Calculated properties

a-In–Ga–Zn–O with cation ratio In:Ga:Zn = 2:1:2, In atom (bonded to 5 O; 3.30 Å from the defect) at an O vacancy (charge 0; the missing O was bonded to 1 In, 1 Ga and 1 Zn; nearest metals Ga at 1.6 Å, In at 1.6 Å, Zn at 2.0 Å, In at 3.3 Å and Zn at 3.4 Å)
functional: HSE06 on r2SCAN geometries
remark: such values missed their lab check, which had only other elements; a learned potential made the glass
quadrupole coupling C_Q of ¹¹⁵In: -219 MHz

wurtzite ZnO in P63mc, Re on Zn's site, charge +3, spin 1, about C3v symmetry, nucleus: Zn with 4 O at 1.95 to 2.09 Å, 3.46 Å from the atom with the most spin, mean of 3 alike
functional: PBEsol on HSE06 geometries
quadrupole coupling eQVzz/h of ⁶⁷Zn: 16.6 MHz
net spin on the atom (in its Voronoi cell): 0.011 electrons

a-In-Ga-O (cation ratio In:Ga = 1:1), In atom (bonded to 6 O; 3.64 Å from the defect) at an O vacancy with one H 3.4 Å away (charge -1; as H on metal; the missing O was bonded to 3 In and 1 Ga; the metals nearest to the vacant site are In at 1.5 Å, In at 2.0 Å, Ga at 2.2 Å, In at 3.3 Å and Ga at 3.6 Å)
functional: HSE06 on r2SCAN geometries
remark: such values missed their lab check, which had only other elements; a learned potential made the glass; metals trap two of the electrons, and in HSE06 such forms are almost never as stable as charge +1
quadrupole coupling C_Q of ¹¹⁵In: -76 MHz

(001) surface of aminated monoclinic HfO2 with bridge-bonded NH2 (3.8 nm⁻²) and bridge-bonded OH (3.8 nm⁻²), recoil ejection of H from the surface, PKA: outermost H with 1 H–N bond to the surface, E_PKA = 5.673 eV, direction: outward normal, cell: 1.06 nm², temperature: 0 K, one trajectory
functional: r2SCAN molecular dynamics
rise of the H (at 1.75 fs): 0.53 Å
rise of the H (at 4.16 fs): 1.04 Å
rise of the H (at 7.81 fs): 1.52 Å
rise of the H (at 13.73 fs): 2.03 Å
rise of the H (at 20.73 fs): 2.52 Å
rise of the H (at 28.01 fs): 3.01 Å

Si(110) surface with all other sites capped by H, band of the symmetric C-H stretch of CH3 bonded to Si (one mode per cell) at the reacting site after the step SiH3CH3(g) → SiH2CH3* + H* (at two bonded surface atoms (bare Ge and bare Ge)), slab model with a cell area of 1.3 nm²
functional: rev-vdW-DF2
remark: the product may have lower forms
mean length of the stretching bonds: 1.102 Å

a-Ga-Zn-O (cation ratio Ga:Zn = 1:5), O atom (bonded to 4 Zn at 1.94 to 2.09 Å), undefected host, quenched structure no. 3
functional: r2SCAN with semicore states
remark: such values missed their lab check; a learned potential made the glass
quadrupole coupling C_Q of ¹⁷O: -2.56 MHz

the reaction Ni(tmeda)Cl2* + AlCl3* → Ni(tmeda)Cl* + AlCl4* on Al-terminated Ni2Al3(10-11), tmeda: tetramethylethylenediamine
functional: harmonic transition-state theory on r2SCAN+rVV10//rev-vdW-DF2
remark: the same calculation in rev-vdW-DF2 missed its lab check on barriers; the path may rise further; a much lower path may exist; only an estimate, as no saddle converged
log10 of the forward rate constant in s⁻¹ (200 °C, per site at unit coverages): -5.1
log10 of the forward rate constant in s⁻¹ (300 °C, per site at unit coverages): -2.2
log10 of the forward rate constant in s⁻¹ (400 °C, per site at unit coverages): -0.1
log10 of the backward rate constant in s⁻¹ (300 °C, per site at unit coverages): -0.9

Ir interstitial in a-SrTiO3, q = +2, average of the lowest-energy sites of the cells
functional: DFT (r2SCAN)
remark: this method missed its lab check; a learned potential made the glass
distance from Ir to its nearest atom: 1.96 Å

aluminium nitride, Ti_Al defect, total magnetic moment 0 μB for q = +1 and 1 μB for q = 0
functional: HISS + one-dimensional multiphonon theory with HSE06 coupling
remark: from an extrapolated curve; other routes probably dominate; such values missed their lab check badly, and real capture can be far faster
direct multiphonon capture cross-section at 300 K (electron capture at charge +1): 2.9e-22 cm²

hafnium(III) nitride in #225, (111)[11-2] shear loading, all other σ_ij = 0
functional: DFT-PBEsol
true shear stress (at 21% shear strain): 34.8 GPa
true shear stress (at 24.5% shear strain): 38.5 GPa

cassiterite (tin(IV) oxide), (In_Sn + N_O) complex, charge +4, C1 symmetry, local vibrational mode: the highest of 4, mainly a stretch of O-N
functional: DFT (r2SCAN)
share of the mode's kinetic energy (on the defect's N): 0.52
share of the mode's kinetic energy (on an O 1.26 Å from the defect's N): 0.37
share of the mode's kinetic energy (on an O 1.28 Å from the defect's N): 0.11
angle of the motion from the c axis (for the defect's N): 55 degrees

clean (111) surface of rhodium, band of the C-O stretch of CO bonded to three Rh (one mode per cell) at the reacting site after the step CoCp(CO)2 → Co(C5H5)(CO)* + CO*, slab model with a cell area of 1.0 nm²
functional: r2SCAN+rVV10
remark: not checked against measurements; the product may have lower forms
infrared intensity (per cell, field normal to the surface): 57 km/mol

gallium mononitride, (Mn_Ga + P_N) complex, charge +1, Cs but nearly C3v symmetry, local vibrational mode: the 3rd highest of 3, in a phonon gap
functional: RPBE at r2SCAN's lattice
remark: its lab check passed, but had no case like this
harmonic wavenumber: 423 cm-1

CH3OH* dissociation to CH2OH* and H* on Ru(0001) with 1.9 preadsorbed methylcyclopentadienyl groups per nm², periodic surface cell of 1.59 square nanometres
functional: harmonic transition-state theory on r2SCAN+rVV10//rev-vdW-DF2
remark: the same calculation in rev-vdW-DF2 missed its lab check on clean surfaces' barriers
log10 of the forward rate constant in s⁻¹ (200 °C): 6.8
log10 of the forward rate constant in s⁻¹ (300 °C): 7.7
log10 of the forward rate constant in s⁻¹ (400 °C): 8.3
log10 of the backward rate constant in s⁻¹ (300 °C, per site at unit coverages): 3.8

amorphous In-Ga oxide (In:Ga = 3:1), In atom (bonded to 6 O; 2.52 Å from the defect) at interstitial H (charge -1; as a hydroxyl; nearest metals In at 2.5 Å, Ga at 2.7 Å, In at 2.8 Å, In at 2.8 Å and In at 3.1 Å)
functional: DFT (r2SCAN)
remark: such values missed their lab check, which had only other elements; a learned potential made the glass; metals trap two of the electrons, and in HSE06 such forms are almost never as stable as charge +1
quadrupole coupling C_Q of ¹¹⁵In: -268 MHz
field-gradient asymmetry η: 0.83

a-In–Ga–Zn–O with cation ratio In:Ga:Zn = 1:3:6, Ga atom (with a share of the trapped electrons; neighbours O at 1.86, 1.90, 1.99 and 2.11 Å; nearest metal In at 2.65 Å; 3.57 Å from the defect) at interstitial H (charge -1; as a hydroxyl; nearest metals Zn at 2.6 Å, Zn at 2.6 Å, Zn at 2.6 Å, Ga at 2.7 Å and Zn at 2.7 Å)
functional: LAK ΔSCF on r2SCAN geometries
remark: not checked against measurements; a learned potential made the glass; metals trap two of the electrons, and in HSE06 such forms are almost never as stable as charge +1; includes a lasting rearrangement of the glass; without the cell's charged background, about 0.2 eV higher per unit of positive charge
core-level Ga 2p binding-energy shift (relative to its element's mean in the defect-free film): -0.56 eV

calcium difluoride in #225, (O_F + O_F) complex, most stable geometry for each charge state
functional: hybrid DFT (HSE06)
remark: the supercell may bias an open shell's anisotropy; not checked against measurements
lowest principal value of the elastic dipole (positive if it expands the crystal) (charge +1, Fermi level at the valence band top): 1.0 eV
middle principal value of the elastic dipole (positive if it expands the crystal) (charge +1, Fermi level at the valence band top): 4.1 eV
highest principal value of the elastic dipole (positive if it expands the crystal) (charge +1, Fermi level at the valence band top): 7.1 eV

amorphous InGaZnO4 of low density (5.53 g/cm³), O atom (neighbours In at 2.10 Å (which has 5 O), In at 2.17 Å (5 O), In at 2.26 Å (6 O), In at 2.35 Å (6 O); 2.31 Å from the defect) at an O vacancy (charge +2; the missing O was bonded to 2 In and 2 Ga; nearest metals In at 2.3 Å, Ga at 2.5 Å, In at 2.6 Å, Ga at 3.0 Å and Ga at 3.3 Å), 1 eV broadening, energy scale calibrated to ZnO's measured peak
functional: LAK with a full core hole on r2SCAN geometries
remark: such values missed their lab check; a learned potential made the glass
onset of the O K-edge absorption (where the cross-section reaches 0.25 Mb): 531.64 eV
centroid of the O K-edge absorption (over 528 to 548 eV): 537.78 eV
peak energy of the O K-edge absorption (1st of 2 peaks): 533.0 eV
peak energy of the O K-edge absorption (2nd of 2 peaks): 538.4 eV

W in Im-3m, K migration by the vacancy mechanism, on W's site, paired with a vacancy of W
functional: optB86b-vdW on r2SCAN geometries
remark: the same calculation in r2SCAN missed its lab check on differences between solutes
activation energy of diffusion with equilibrium vacancies: 4.48 eV
activation energy of diffusion at a fixed vacancy concentration: 1.20 eV

adsorbed Al(CH3) on IrAl(110) (mixed Al/Ir termination, Al precoverage 9.8 nm⁻²), periodic surface cell of 1.02 square nanometres
functional: r2SCAN+rVV10//rev-vdW-DF2
remark: the same calculation in rev-vdW-DF2 missed its lab check on clean surfaces; an adsorbed state may be short-lived; the search may have missed a lower arrangement of the layer
formation energy (against Al(s), CH4(g) and H2(g)): -0.46 eV
change in adsorption energy from the clean surface (positive if weaker): 0.96 eV

ditantalum carbide in #164, magnesium diffusion via vacancies, substitutional on the Ta site, paired with a Ta vacancy, chemical potentials limited by the elemental phases or spontaneous vacancy formation, competing compounds neglected
functional: DFT (r2SCAN)
remark: this method missed its lab check; diffusion in real samples may be far faster
activation energy of diffusion with equilibrium vacancies (Ta-rich): 8.47 eV
activation energy of diffusion with equilibrium vacancies (C-rich): 7.37 eV

Mn substituting for Ti at the coincidence interface of C54 TiSi2(001) with Si-terminated 3C-SiC(111), one solute atom per 0.59 nm², matched at 3:7 surface cells, rotated by 10.7°, SiC strained by 1.6% and 1%, with a the shortest axis and c the longest
functional: DFT (r2SCAN)
remark: not checked against measurements; an idealized interface, with no sites tried inside the SiC; includes a transfer of charge that parted faces wouldn't have
free-surface segregation energy from a substitutional site in bulk TiSi2 (negative if bound) (solute on the SiC fracture surface): 0.21 eV

lanthanum-doped wurtzite ZnO (4.17% of the cation sites) with 2.08% compensating cation vacancies, zero external stress, single Zn45La2O48 SQS cell, concerted ferroelectric switching via layered hexagonal geometry
functional: r2SCAN+rVV10
mean travel of the anions relative to the cations: 1.260 Å
effective charge of an anion over its travel: -2.00 e

platinum dialuminide in #225, self-supporting film (orientation (100), thickness 3.15 nm), 21 atomic layers thick, Al-terminated top and bottom, current in the [001] direction at 300 K
functional: PBEsol on rescaled r2SCAN geometries
remark: not checked against measurements
ballistic conductance per width (Fermi level shifted by -0.2 eV): 33.8 G₀/nm
ballistic conductance per width (Fermi level shifted by -0.1 eV): 33.5 G₀/nm
ballistic conductance per width (Fermi level shifted by +0.1 eV): 31.8 G₀/nm
ballistic conductance per width (Fermi level shifted by +0.2 eV): 32.8 G₀/nm